Calculated properties

Within r2SCAN+U, Reuss's bound at 300 K, ilmenite-type NiMnO3 [R-3] is found to have a Reuss bulk modulus at 300 K by r2SCAN+U of 196.1 GPa.
Within r2SCAN+U, Reuss's bound at 300 K, LaTiSbO6 [#182] is found to have a Reuss bulk modulus at 300 K by r2SCAN+U of 138.8 GPa.